DFT results

Calculations on hexagonal InGaO3 in P63/mmc with PBEsol, with HSE06's band energies yield a product of the electron mobility and the 3/2 power of the relative DOS effective mass of 42 cm² V⁻¹ s⁻¹ and a μ_n (∥ c) of 310 cm² V⁻¹ s⁻¹.
With PBEsol, with HSE06's band energies, we obtain for BiO3Tm in R3c, No. 161 a product of the electron mobility and the 3/2 power of the relative DOS effective mass of 44 cm² V⁻¹ s⁻¹ and a μ_n (∥ c) of 29 cm² V⁻¹ s⁻¹.
Calculations on PrBiO3 in R3c with PBEsol, with HSE06's band energies yield a product of the electron mobility and the 3/2 power of the relative DOS effective mass of 62 cm² V⁻¹ s⁻¹ and a μ_n (∥ c) of 15 cm² V⁻¹ s⁻¹.
Calculations on CuAlS2 in P-42c with PBEsol, with HSE06's band energies yield a product of the electron mobility and the 3/2 power of the relative DOS effective mass of 78 cm² V⁻¹ s⁻¹ and an electron mobility along the c axis of a tetragonal, trigonal or hexagonal crystal of 570 cm² V⁻¹ s⁻¹.
Calculations on AgAl2CuS4 in I-42m, No. 121 with PBEsol, with HSE06's band energies yield a product of the electron mobility and the 3/2 power of the relative DOS effective mass of 60 cm² V⁻¹ s⁻¹ and an electron mobility along the c axis of a tetragonal, trigonal or hexagonal crystal of 440 cm² V⁻¹ s⁻¹.
Calculations on β-GaS in P63/mmc, No. 194 with PBEsol, with HSE06's band energies yield a product of the electron mobility and the 3/2 power of the relative DOS effective mass of 180 cm² V⁻¹ s⁻¹, an electron mobility along the c axis of a tetragonal, trigonal or hexagonal crystal of 19 cm² V⁻¹ s⁻¹ and an electron valley factor of 10.5.
Calculations on MgN2Sn in I-42d, No. 122 with PBEsol, with HSE06's band energies yield a product of the electron mobility and the 3/2 power of the relative DOS effective mass of 110 cm² V⁻¹ s⁻¹ and a μ_n (∥ c) of 1200 cm² V⁻¹ s⁻¹.
Calculations on 1T-Se2Zr with PBEsol, with HSE06's band energies yield a product of the electron mobility and the 3/2 power of the relative DOS effective mass of 91 cm² V⁻¹ s⁻¹ and an electron mobility along the c axis of a tetragonal, trigonal or hexagonal crystal of 28 cm² V⁻¹ s⁻¹.